Computed values

| Crystal | Case | Method | Remark | Result |
|---|---|---|---|---|
| gaseous AlCl2(hmds) | name: (bis(trimethylsilyl)amido)dichloroaluminium | PBE0-D3(BJ)//ωB97X-D3(BJ) | not checked against measurements | AIE 8.28 eV; adiabatic electron affinity 0.90 eV; vertical detachment energy (VDE) of the anion 2.35 eV |
| gaseous NbF4(NHtBu) | name: (tert-butylamido)tetrafluoroniobium | r2SCAN-D4//ωB97X-D3(BJ) | not checked against measurements; the ion is at best metastable | AIE 8.77 eV |